| Formula | Symmetry | System | Functional | Result |
|---|---|---|---|---|
| FeNiSe | P$\bar{3}$m1 | - | rev-vdW-DF2 | volume 15.5 Å^3/atom |
| CoNi$_2$Pb | P4/mmm | - | SevenNet-l3i5 (machine-learned potential) | enthalpy of formation 0.23 eV atom⁻¹ |
| FeAl (iron monoaluminide) | Pnma | - | v2-sregTM | net magnetization 1.00 μB per atom |
| GeIn$_2$S$_4$ | C2/m | - | vdW-DF-cx | electron effective mass 0.22 mₑ |
| MgIr2Ga2 | P4/mbm | - | MACE-MPA-0 (machine-learned potential) | volume 15.4 Å^3/atom |
| COTe | R3m | at 1 GPa | optB88-vdW | theoretical VBM–CBM gap 2.28 eV |
| Ba3Gd2Se6 | I4/mmm | - | DD-PBE0 | theoretical VBM–CBM gap 2.26 eV |
| cubic titanium trialuminide | - | +1.5% biaxial strain in the (001) plane | MACE-MPA-0 (machine-learned potential) | volume 15.8 Å^3/atom |